Computed values

Q: What does WC give for tetragonal hafnium oxide ((110) biaxial strain, ε = +1%)?
A: The strain energy per atom is 3.102 meV atom⁻¹ and the mean biaxial stress (tension positive) is 4.526 GPa.

Task: estimate the MACE-MPA-0 (machine-learned potential) result for RuHfSr2O6 (space group C2/m, no. 12) (under biaxial strain of +1% in the (100) plane, other dimensions fixed).
Answer: strain energy per atom 3.119 meV atom⁻¹ and mean biaxial stress (tension positive) 3.687 GPa